Q: What does DFT (r2SCAN) give for the Ti$_{2}$TaO$_{2}$N (20$\bar{2}$1) surface (#152)?
A: The specific surface energy is 2.27 J m⁻².

Q: What does r²SCAN+rVV10 give for the CsNO$_{3}$ (110) surface (#62)?
A: The specific surface energy is 0.28 J m⁻².